PBEsol gives a neutral Ni-site vacancy in TiFeNiAl [F4̄3m] (32-atom supercell, referenced to the pure elements) an E_form of 1.40 eV. PBEsol predicts that a neutral P vacancy in LaCo2BP [I4mm] (25-atom cell, from the pure elements) has an E_form of 3.68 eV.